Simulation summary

* Cs8Mg3Zn9Te16 in P2: r2SCAN with the gap of HSE06, with independent particles film's extinction coefficient k at 248 nm 1.63, film's refractive index n at 248 nm 2.84
* cubic Sn6TiO8 in F-43m: r2SCAN with the gap of HSE06, with independent particles film's extinction coefficient k at 248 nm 1.02, film's refractive index n at 248 nm 2.53